Compound	System	Theory	Remark	IIR per cell (E ⊥ surface) [km/mol]
bare (0001)-oriented Ru	band of the rock of CH3 bonded to three Ru (the lower in wavenumber of 2 such; one mode per cell) at the reacting site after the step SiMe3* → SiMe2* + Me* (earlier: SiMe3(NMe2) dissociates at its bond to NMe2), 1.0 nm² cell	r²SCAN+rVV10	not checked against measurements; the product may have lower forms	0.0